Li₄CoTl (Fmmm) by DFT-PBE → unit-cell parameter a 4.536 angstrom, cell length b 8.691 angstrom, c-axis lattice parameter 20.73 angstrom
Nb₄AsP₃ (Cm), +3% biaxial strain in the (001) plane by DFT (LDA) → unit-cell parameter a 12.14 angstrom, cell length b 3.417 angstrom, c-axis lattice parameter 6.543 angstrom, mass density 6.896 g/cm³, mean nearest-neighbor separation 2.540 angstrom, shortest P nearest-neighbour distance 2.528 angstrom